DFT results

Task: estimate the r2SCAN+U result for monoclinic CeAm2TaO6 (P2_1/c).
Answer: shortest Ta–O distance 2.00 Å, shortest Ce–O distance 2.37 Å and shortest Am–O distance 2.44 Å

Q: What does r2SCAN+U give for AmTiSiO5 (Cc)?
A: The formation energy is -3.28 eV/atom.